Computed values

formula	system	functional	remark	passivation reaction energy (negative if exothermic) exchanging atoms with N2 molecules and Si (Fermi level at mid-gap of Si0.5Ge0.5) [eV]
Si dangling bond (backed by two Si and one Ge) with N in place of the Si near the interface of SiO2 on Si0.5Ge0.5(001) strained to Si	0.8 Å into the Si0.5Ge0.5 from interface 2	r²SCAN	one site in one model; not checked against measurements	-0.26